a Si dangling bond (backed by three C) near the interface of SiO2 on the polar faces of 4H-SiC (model 2), 0.8 Å into the 4H-SiC from interface 1, the Si face, (0001), of 4H-SiC against SiO2, Fermi level at the VBM of 4H-SiC, against H2 molecules
functional: DFT-HSE06
remark: one site in one model; not checked against measurements
defect formation energy from the H-passivated site, charge state +1: -0.29 eV
defect formation energy from the H-passivated site, charge state 0: 1.48 eV
defect formation energy from the H-passivated site, charge state -1: 4.41 eV

Si dangling bond back-bonded to three O atoms near the Si(111)/SiO2 interface, model 2, 1.2 Å into the amorphous SiO2 from interface 1, EF at the VBM of Si, vs. H2 molecules
functional: DFT-HSE06
remark: one site in one model; not checked against measurements
defect formation energy from the H-passivated site, charge state +1: 1.68 eV
defect formation energy from the H-passivated site, charge state 0: 1.96 eV

Si dangling bond (backed by three Si) near the interface of HfO2/nitrided SiO2 on Si(001), 0.5 Å into the Si from interface 4, the lower (001) face of Si against SiO2, Fermi level at the VBM of Si, against H2 molecules
functional: DFT-HSE06
remark: one site in one model; not checked against measurements
defect formation energy from the H-passivated site, charge state +1: 1.03 eV
defect formation energy from the H-passivated site, charge state 0: 1.04 eV
defect formation energy from the H-passivated site, charge state -1: 1.96 eV

silicon dangling bond with back bonds to two oxygen atoms and one silicon atom near the interface of SiO2 with Si0.75Ge0.25(110) strained to match the silicon lattice, 1.4 Å into the amorphous SiO2 from interface 1, Fermi level at the VBM of Si0.75Ge0.25, against H2 molecules
functional: DFT-HSE06
remark: one site in one model; not checked against measurements
defect formation energy from the H-passivated site, charge state +1: 1.18 eV
defect formation energy from the H-passivated site, charge state 0: 1.53 eV
defect formation energy from the H-passivated site, charge state -1: 2.76 eV

silicon dangling bond backed by one germanium, one oxygen and one silicon atom near the interface of HfO2/SiO2 on Si0.75Ge0.25(001) strained to the silicon lattice, 0.6 Å into the Si0.75Ge0.25 from interface 1, the upper (001) face of Si0.75Ge0.25 against SiO2, Fermi level at the VBM of Si0.75Ge0.25, against H2 molecules
functional: DFT-HSE06
remark: one site in one model; not checked against measurements
defect formation energy from the H-passivated site, charge state +1: 0.98 eV
defect formation energy from the H-passivated site, charge state 0: 1.24 eV
defect formation energy from the H-passivated site, charge state -1: 2.38 eV

Ge-O• centre near the interface of GeO2 on Ge(001), model 2, 4.3 Å into the amorphous GeO2 from interface 2, EF at the VBM of Ge, vs. H2 molecules
functional: DFT-HSE06
remark: one site in one model; not checked against measurements
defect formation energy from the H-passivated site, charge state 0: 3.09 eV
defect formation energy from the H-passivated site, charge state -1: 2.07 eV